Simulation summary

crystal	case	method	remark	thermochemical threshold energy at 0 K [eV]
the gas-phase dissociative ionization e⁻ + AlCl3(SMe2) → AlCl3⁺ + Me2S + 2 e⁻	-	B2GP-PLYP-D3(BJ)//ωB97X-D3(BJ)	not checked against measurements	12.69
the gas-phase dissociative ionization e⁻ + MoO(OH) → Mo(OH)⁺ + O + 2 e⁻	-	B2GP-PLYP-D3(BJ)//ωB97X-D3(BJ)	not checked against measurements	14.30
the gas-phase dissociative electron attachment e⁻ + As(vinyl)3 → As(vinyl)2 + C2H3⁻	-	CCSD(T)//ωB97X-D3(BJ)	not checked against measurements	2.24
dissociative attachment process e + HCOCl → O⁻ + CHCl in the gas phase	-	ωB97M-V//ωB97X-D3(BJ)	not checked against measurements; a ground state's spin is unsure	6.26
gas-phase ion-pair dissociation e⁻ + SiFBrI2 → SiFBrI⁺ + I⁻ + e⁻	-	r2SCAN-D4//ωB97X-D3(BJ)	not checked against measurements	7.76
gas-phase dissociative electron attachment e⁻ + AsH2(NEtMe) → AsH(NEtMe) + H⁻	-	CCSD(T)//ωB97X-D3(BJ)	not checked against measurements	2.12
fragmentation of gaseous CF3COOH into CF3 and HOCO⁻ upon electron capture	parent molecule: trifluoroacetic acid	r2SCAN-D4//ωB97X-D3(BJ)	not checked against measurements	2.31
the gas-phase dissociative ionization e⁻ + Sn(acac) → Sn + acac⁺ (rearranged) + 2 e⁻	acac: acetylacetonato	r2SCAN-D4//ωB97X-D3(BJ)	not checked against measurements; an atom's spin-orbit lowering may be too small	12.04
gas-phase ion-pair formation e⁻ + VCp → V⁺ + Cp⁻ + e⁻	-	r2SCAN-D4//ωB97X-D3(BJ)	not checked against measurements	8.70
gas-phase dissociative ionization e⁻ + RhCp(CO)(SMe2) → RhCp(CO)⁺ + Me2S + 2 e⁻	-	r2SCAN-D4//ωB97X-D3(BJ)	not checked against measurements	8.72
gas-phase ion-pair process e⁻ + ZrF2(OH)2 → ZrF2(OH)⁺ + OH⁻ + e⁻	-	r2SCAN-D4//ωB97X-D3(BJ)	not checked against measurements	11.04
gas-phase ion-pair dissociation e⁻ + RhOI2 → RhOI⁺ + I⁻ + e⁻	-	CCSD(T)//ωB97X-D3(BJ)	not checked against measurements; some of this molecule's thresholds have a large triples correction; a ground state's spin is unsure	8.22
gas-phase dissociative ionization e⁻ + Zn(NEt2)2 → Zn(NEt2)⁺ + NEt2 + 2 e⁻	-	B2GP-PLYP-D3(BJ)//ωB97X-D3(BJ)	not checked against measurements	10.26
gas-phase ion-pair formation e⁻ + SnHMe → SnH⁺ + CH3⁻ + e⁻	-	ωB97M-V//ωB97X-D3(BJ)	not checked against measurements	9.53
dissociative attachment process e + WFCl2 → F⁻ + WCl2 in the gas phase	-	ωB97M-V//ωB97X-D3(BJ)	not checked against measurements; a ground state's spin is unsure	2.42
gas-phase dissociative ionization e⁻ + As(tBu)Cl2 → AsCl2⁺ + tBu + 2 e⁻	-	PBE0-D3(BJ)//ωB97X-D3(BJ)	not checked against measurements	11.01